DFT results

* product complex of the gas-phase ligand exchange Cu(P(CH3)3)(acac) + Al(CH3)3 → Cu(P(CH3)3)(CH3) + Al(acac)(CH3)2, singlet; acac: acetylacetonate: ωB97X-D3(BJ) Cu-O distance (bond that the reaction breaks) 2.96 Å, Cu-O Mayer bond order (bond that the reaction breaks) 0.00, Al-C distance (bond that the reaction breaks) 4.30 Å, Al-C Mayer bond order (bond that the reaction breaks) 0.00, Cu-C distance (bond that the reaction forms) 1.94 Å, Cu-C Mayer bond order (bond that the reaction forms) 1.01